Calculated properties

r2SCAN, against HSE06's band edges gives Ru substituting for Ti in TiGeO4 (space group Cmmm) a donor level below the CBM of 1.48 eV, an acceptor level position above Ev of 2.19 eV and a trap depth of the deepest defect level, relative to the nearest band edge of 1.41 eV.

r2SCAN, against HSE06's band edges predicts that a Li interstitial defect in hafnium titanate (space group P2_12_12) has a donor level below the CBM of 0.54 eV and a trap depth of the deepest defect level, relative to the nearest band edge of 0.54 eV.

r2SCAN, against HSE06's band edges gives a C interstitial defect in SrZn2O3 (space group Immm) a donor level below the CBM of 0.68 eV, an acceptor level position above Ev of 2.35 eV and a trap depth of the deepest defect level, relative to the nearest band edge of 1.16 eV.

r2SCAN, against HSE06's band edges predicts that a F interstitial defect in epsilon-bismuth sesquioxide has a donor level below the CBM of 2.48 eV, a trap depth of the deepest defect level, relative to the nearest band edge of 0.79 eV and an acceptor level position above Ev of 0.79 eV.

r2SCAN, against HSE06's band edges predicts that a H interstitial defect in Zn2SnSiP4 (space group I-4) has a donor level below the CBM of 0.66 eV, a trap depth of the deepest defect level, relative to the nearest band edge of 0.66 eV, an acceptor level position above Ev of 1.29 eV and a defect formation energy of interstitial hydrogen in the +1 charge state for EF at the top of the valence band of 0.68 eV.

a hydrogen-like model (on r2SCAN's band mass) predicts that a Cl interstitial defect in LaAsTe (space group Pnma) (remark: a hydrogen-like estimate) has a donor level below the CBM of 0.01 eV and a trap depth of the deepest defect level, relative to the nearest band edge of 0.01 eV.

r2SCAN, against HSE06's band edges gives Ga substituting for Si in MgCdSi2P4 (space group I-4) a donor level below the CBM of 1.81 eV, an acceptor level position above Ev of 0.30 eV and a trap depth of the deepest defect level, relative to the nearest band edge of 0.30 eV.

a hydrogen-like model (on r2SCAN's band mass) predicts that a Na interstitial defect in YAl2N3 (space group Cmc2_1) (remark: a hydrogen-like estimate) has a donor level below the CBM of 0.05 eV and a trap depth of the deepest defect level, relative to the nearest band edge of 0.05 eV.

r2SCAN, against HSE06's band edges gives vanadium substituting for Ti in pre-perovskite lead(II) titanate (space group I4/m) a donor level below the CBM of 1.35 eV, an acceptor level position above Ev of 2.84 eV and a trap depth of the deepest defect level, relative to the nearest band edge of 1.35 eV.

r2SCAN, against HSE06's band edges predicts that Cr substituting for Bi in Bi14O20(SO4) (space group Cm) has a donor level below the CBM of 1.59 eV, an acceptor level position above Ev of 3.29 eV and a trap depth of the deepest defect level, relative to the nearest band edge of 1.84 eV.

r2SCAN, against HSE06's band edges predicts that a H interstitial defect in wurtzite cadmium(II) telluride has a donor level below the CBM of 0.36 eV, a trap depth of the deepest defect level, relative to the nearest band edge of 0.36 eV, an acceptor level position above Ev of 1.19 eV and a defect formation energy of interstitial hydrogen in the +1 charge state for EF at the top of the valence band of 1.01 eV.

r2SCAN, against HSE06's band edges gives a N interstitial defect in thortveitite-type indium pyrosilicate a donor level below the CBM of 2.72 eV, an acceptor level position above Ev of 3.96 eV and a trap depth of the deepest defect level, relative to the nearest band edge of 1.99 eV.

r2SCAN, against HSE06's band edges gives Cu substituting for In in CaFe2O4-type strontium indium oxide a donor level below the CBM of 2.61 eV, an acceptor level position above Ev of 2.01 eV and a trap depth of the deepest defect level, relative to the nearest band edge of 1.45 eV.

a hydrogen-like model (on r2SCAN's band mass) predicts that a H interstitial defect in SrNb8O14 (space group Pbam) (remark: a hydrogen-like estimate) has a donor level below the CBM of 0.03 eV and a trap depth of the deepest defect level, relative to the nearest band edge of 0.03 eV.

r2SCAN+rVV10, against HSE06's band edges gives a Be interstitial defect in HgCd3S4 (space group P-43m) a donor level below the CBM of 0.28 eV and a trap depth of the deepest defect level, relative to the nearest band edge of 0.28 eV.

r2SCAN, against HSE06's band edges predicts that a N interstitial defect in Zn4SeS3 (space group R3m) has a donor level below the CBM of 2.00 eV, an acceptor level position above Ev of 1.87 eV and a trap depth of the deepest defect level, relative to the nearest band edge of 0.85 eV.

r2SCAN+rVV10, against HSE06's band edges gives the Pd self-interstitial in PdSiSe3 (space group C2/m) a donor level below the CBM of 1.04 eV and a trap depth of the deepest defect level, relative to the nearest band edge of 0.80 eV.

r2SCAN+rVV10, against HSE06's band edges predicts that Cl substituting for S in InAsS4 (space group I-4) has a donor level below the CBM of 1.54 eV, an acceptor level position above Ev of 1.44 eV and a trap depth of the deepest defect level, relative to the nearest band edge of 1.44 eV.

a hydrogen-like model (on r2SCAN+rVV10's band mass) predicts that a Zn interstitial defect in tetraindium tritelluride (space group Pnnm) (remark: a hydrogen-like estimate) has a donor level below the CBM of 0.00 eV and a trap depth of the deepest defect level, relative to the nearest band edge of 0.01 eV.

r2SCAN+rVV10, against HSE06's band edges gives an As interstitial defect in TeSe (space group P1) a donor level below the CBM of 0.62 eV, an acceptor level position above Ev of 0.39 eV and a trap depth of the deepest defect level, relative to the nearest band edge of 0.39 eV.

a hydrogen-like model (on r2SCAN's band mass) gives P on Bi's site in Bi2O2S (space group Pnnm) (remark: a hydrogen-like estimate) a donor level below the CBM of 0.00 eV.

r2SCAN+rVV10, against HSE06's band edges gives a F interstitial defect in hafnium(IV) selenide (space group P-3m1) a donor level below the CBM of 0.94 eV, an acceptor level position above Ev of 0.21 eV and a trap depth of the deepest defect level, relative to the nearest band edge of 0.21 eV.

r2SCAN, against HSE06's band edges gives interstitial Cu in AlSiCN (space group P3m1) a donor level below the CBM of 0.89 eV, a trap depth of the deepest defect level, relative to the nearest band edge of 0.89 eV and an acceptor level position above Ev of 4.03 eV.

r2SCAN, against HSE06's band edges gives K on Sr's site in Ruddlesden-Popper Sr2TiO4 (space group I4/mmm) a donor level below the CBM of 2.88 eV, an acceptor level position above Ev of 0.66 eV and a trap depth of the deepest defect level, relative to the nearest band edge of 0.66 eV.

r2SCAN, against HSE06's band edges gives Cr substituting for Ga in wurtzite gallium mononitride a donor level below the CBM of 0.83 eV and a trap depth of the deepest defect level, relative to the nearest band edge of 0.83 eV.

r2SCAN, against HSE06's band edges gives Ti substituting for Al in BaAlBO4 (space group Cm) a donor level below the CBM of 1.61 eV, an acceptor level position above Ev of 5.26 eV and a trap depth of the deepest defect level, relative to the nearest band edge of 1.61 eV.

r2SCAN+rVV10, against HSE06's band edges gives Ge on Te's site in AgCd2AlTe4 (space group I-42m) a donor level below the CBM of 1.55 eV, an acceptor level position above Ev of 0.70 eV and a trap depth of the deepest defect level, relative to the nearest band edge of 0.70 eV.

r2SCAN, against HSE06's band edges predicts that a Cl interstitial defect in Bi2Si2O7 (space group C2/m) has a donor level below the CBM of 2.24 eV, an acceptor level position above Ev of 1.24 eV and a trap depth of the deepest defect level, relative to the nearest band edge of 1.24 eV.

r2SCAN, against HSE06's band edges gives Pd substituting for Bi in Bi3Al5O12 (space group Ia-3d) a donor level below the CBM of 4.03 eV, an acceptor level position above Ev of 0.98 eV and a trap depth of the deepest defect level, relative to the nearest band edge of 2.04 eV.

r2SCAN, against HSE06's band edges predicts that K on Cd's site in MgCdSi2As4 (space group I-4) has a donor level below the CBM of 1.42 eV, an acceptor level position above Ev of 0.61 eV, a trap depth of the deepest defect level, relative to the nearest band edge of 0.61 eV, a photon energy ħω_max at the maximum of the defect emission band of 0.90 eV and a classical capture barrier of 0.54 eV.

r2SCAN, against HSE06's band edges gives As substituting for Se in MgBeSe2 (space group I-42d) a donor level below the CBM of 2.86 eV, an acceptor level position above Ev of 1.42 eV and a trap depth of the deepest defect level, relative to the nearest band edge of 1.42 eV.

r2SCAN+rVV10, against HSE06's band edges gives a S substitutional in rhombohedral C60 polymer (carbon) a donor level below the CBM of 0.95 eV and a trap depth of the deepest defect level, relative to the nearest band edge of 0.36 eV.